According to r²SCAN, Ba3CdTa2O9 (P-3m1) has an average electron effective mass of 1.30 m₀.

According to r²SCAN+rVV10, CaSb4Te7 (P-3m1) has an average electron effective mass of 0.45 m₀.

At the r²SCAN+rVV10 level, Sr5Sn2P6 (Pbam) shows an average electron effective mass of 0.25 m₀.

According to r²SCAN+U, Ba2CrNbO6 (Fm-3m) has an average electron effective mass of 0.73 m₀.

At the r²SCAN level, Ba5Er8Zn4O21 (I4/m) shows an average electron effective mass of 2.20 m₀.

At the r²SCAN+rVV10 level, CsMnPuS3 (Cmcm) shows an average electron effective mass of 1.20 m₀.

According to r²SCAN+rVV10, Cs2YCuBr6 (Fm-3m) has an average electron effective mass of 0.52 m₀.

At the r²SCAN level, BaCoIO6 (P312) shows an average electron effective mass of 2.40 m₀.

According to r²SCAN, NaZnUN3 (P2_1/m) has an average electron effective mass of 7.50 m₀.

At the r²SCAN+U level, HgCoV2O7 (C2) shows an average electron effective mass of 1.40 m₀.

According to r²SCAN, K2Mo3As4O20 (C2/c) has an average electron effective mass of 5.90 m₀.

At the r²SCAN+rVV10 level, ZnRh2Te4 (Fd-3m) shows an average electron effective mass of 0.54 m₀.

According to r²SCAN+rVV10, La2NIBr2 (C2/m) has an average electron effective mass of 2.40 m₀.

At the r²SCAN level, Fr3PdH5 (P4/mbm) shows an average electron effective mass of 0.83 m₀.

At the r²SCAN+rVV10 level, CsAlP2Se2S5 (C2) shows an average electron effective mass of 1.20 m₀.

According to r²SCAN, rock salt LiBr has an average electron effective mass of 0.37 m₀.

At the r²SCAN+rVV10 level, C2H4N6O (Pnn2) shows an average electron effective mass of 5.90 m₀.

At the r²SCAN level, Sr3(AsO4)2 (P2_1/c) shows an average electron effective mass of 0.49 m₀.

At the r²SCAN+rVV10 level, Rb2CePd3S6 (Fmmm) shows an average electron effective mass of 12.00 m₀.

According to r²SCAN+rVV10, AlAsS4 (P222) has an average electron effective mass of 2.00 m₀.

According to r²SCAN, 3R-CuRhO2 has an average electron effective mass of 0.59 m₀.

According to r²SCAN+U+rVV10, NaWF6 (P-1) has an average electron effective mass of 36.00 m₀.

At the r²SCAN level, iodosodalite (Na4Al3Si3O12I) shows an average electron effective mass of 0.46 m₀.

According to r²SCAN, Os2AsP3 (Pm) has an average electron effective mass of 0.77 m₀.